DFT results

Cs₂TlCu₂Cl₆ in C2/m by r²SCAN+U+rVV10 -> EFG Vzz (Cu) 8.43 ×10²¹ V/m², ηQ(Cu) 0.19, magnitude of the Cu quadrupole coupling constant 44.9 MHz, highest-frequency Cu NQR line 22.6 MHz
RbZr₂Se₆ in Immm by r²SCAN+rVV10 -> EFG Vzz (Rb) -5.38 ×10²¹ V/m², ηQ(Rb) 0.08, magnitude of the Rb quadrupole coupling constant 17.4 MHz, highest-frequency Rb NQR line 8.69 MHz, EFG Vzz (Zr) 0.70 ×10²¹ V/m², ηQ(Zr) 0.48
K₂AgCoF₆ in P1̄ by r²SCAN+U -> EFG Vzz (K) -1.45 ×10²¹ V/m², ηQ(K) 0.15, magnitude of the K quadrupole coupling constant 2.11 MHz, highest-frequency K NQR line 1.06 MHz, EFG Vzz (Ag) 1.15 ×10²¹ V/m², ηQ(Ag) 0.57
K2CoF5 in Pmmm by r²SCAN+U -> EFG Vzz (Co) 20.5 ×10²¹ V/m², ηQ(Co) 0.55, magnitude of the Co quadrupole coupling constant 208 MHz, highest-frequency Co NQR line 43.2 MHz